1. La4GaCBi (Cmcm): r²SCAN nearest-neighbour bond length d(La–C) 2.39 Å, nearest-neighbour bond length d(La–Ga) 3.11 Å, nearest-neighbour bond length d(La–Bi) 3.36 Å
2. Cs2Cu3ScF12 (C2/m): r²SCAN heat of formation -2.68 eV atom⁻¹
3. Ti4Ru3Ir (Pmmm): r²SCAN interband ε2 at 0.5 eV 41, interband ε2 at 0.75 eV 30, interband ε2 at 1 eV 22, interband ε2 at 1.25 eV 19, interband ε2 at 1.5 eV 20, interband ε2 at 2 eV 34
4. RhRuYGe2 (I-4m2): r²SCAN average volume of yttrium atoms by Bader partitioning 15.5 Å3, average volume of ruthenium atoms by Bader partitioning 19.1 Å3, average volume of rhodium atoms by Bader partitioning 19.0 Å3, average volume of germanium atoms by Bader partitioning 16.9 Å3
5. Zn2CoY2 (C2/m): r²SCAN Bader partial charge averaged over Y sites 1.51 e, Bader partial charge averaged over Co sites -1.14 e, Bader partial charge averaged over Zn sites -0.94 e
6. AgAuF5 (P-1): r2SCAN shifted to the HSE06 gap 589 nm refractive index along an indicatrix axis inclined at 28° to b 1.76, n(589 nm) at 18° from c 2.00, refractive index na at 589 nm 4.03
7. Pd6AgAu (P4/mmm): r²SCAN normalized volume derivative of the magnetic moment, (V/M)(dM/dV) 11.6, bulk modulus −V(∂P/∂V) 166 GPa
8. Hg2CdF6 (P42/mnm): r²SCAN formation energy relative to the convex hull 54 meV/atom, cohesive energy 2.66 eV atom⁻¹, density 7.16 g/cm3, ΔHf (incl. SOC) -1.839 eV atom⁻¹